First-principles data

* tetragonal Sc₃CoIn₂ (space group #123): r²SCAN total magnetic moment per atom 0.12 Bohr magnetons per atom
* cubic ScIrCoIn (space group #216), (110) slab, 4.4 Å thin film: GGA-PBEsol total magnetic moment per atom 0.18 Bohr magnetons per atom
* cubic Ba₂FeNbO₆ (space group #225): BLYP (remark: not the ground state) total magnetic moment per atom 0.50 Bohr magnetons per atom
* CsCuF3 (space group P4/mbm): r2SCAN+rVV10 total magnetic moment per atom 0.20 Bohr magnetons per atom